Simulation summary

Within SevenNet-0 (machine-learned potential), Ca3Mg2Ge4 (space group #12) is found to have a formation energy from the elements of -0.55 eV/atom.

CdHg4Se2Te3 (space group #12) (at 1.5 gigapascals) was studied in r2SCAN meta-GGA, where its lattice parameter along the a axis equals 13.86 Å, its cell parameter along the b axis equals 4.138 Å, its length of lattice vector c equals 10.28 Å, its mass density equals 9.295 g cm⁻³ and its average nearest-neighbor distance equals 2.883 Å.

Ag3Sn2Sb (space group #123) (using the Cu3Sn2Sb cell parameters) was studied in rSCAN (remark: doubtful), where its DOS within ~0.2 eV of EF equals 0.340 states/eV per atom.

Ta10Si6C (space group #162) was studied in DFT (PBEsol), where its DOS within ~0.4 eV of EF equals 0.418 states/eV per atom.

Mn8Co10NiPd (space group I4/mmm) (+1.2% biaxial strain in the (001) plane) was studied in r2SCAN meta-GGA, where its net spin moment equals 1.89 μB/atom.

Measurements on unstrained TaC (Fm-3m) find a density of 14.3 g/cm³ (298 K). Within r2SCAN meta-GGA, TaC (space group P-62m) (-2% biaxial strain in the (10-10) plane) is found to have a length of lattice vector c of 2.941 Å, a mass density of 13.31 g cm⁻³, an average nearest-neighbor distance of 2.148 Å, a shortest C–neighbor distance in the first coordination shell of 2.129 Å, a d_max from C to its first coordination shell of 2.213 Å and a strain perpendicular to the (10-10) plane of 3.039 %.

Within mBEEF, WTa2S4Se2 (space group #156) (remark: doubtful: it includes the strain energy of another functional's geometry) is found to have a formation energy from the elements of -0.84 eV/atom.

Ni4SnSb (space group #99) was studied in DFT (PBEsol), where its DOS within ~0.2 eV of EF equals 0.697 states/eV per atom, its arithmetic mean of the Voigt and Reuss shear moduli equals 53.01 GPa, its VRH-averaged elastic modulus E equals 142.7 GPa, its elastic stiffness constant C11 equals 201.5 GPa, its elastic stiffness constant C12 equals 120.5 GPa and its elastic stiffness constant C13 equals 123.3 GPa.

Within r2SCAN meta-GGA, BaSrAl4Ge4 (space group #65) (remark: doubtful: it relaxed to a cell whose proportions differ from the given one's by over 8%) is found to have an average volume per atom of 23.1 Å³ per atom.

Fe3CoPt2Ni2 (space group #47) was studied in DFT (PBEsol), where its lattice parameter along the a axis equals 3.654 Å, its cell parameter along the b axis equals 3.672 Å, its length of lattice vector c equals 7.170 Å, its mass density equals 12.67 g cm⁻³ and its average nearest-neighbor distance equals 2.551 Å.

Within r2SCAN meta-GGA, RbSc5Te4Se4 (space group #8) (+1.2% (001) biaxial strain) is found to have a strain energy of 1.827 meV per atom and a mean in-plane normal stress in the tension-positive convention of 0.890 GPa.

NaTlIn2Cl4 (space group #10) was studied in PET-OMat-S (machine-learned potential), where its arithmetic mean of the Voigt and Reuss shear moduli equals 7.51 GPa, its VRH-averaged elastic modulus E equals 20.00 GPa, its VRH Poisson's ratio equals 0.332, its polycrystalline P-wave velocity equals 2.751 km/s, its speed of sound (shear waves, polycrystal) equals 1.379 km/s and its Debye temperature (elastic) equals 145.8 K.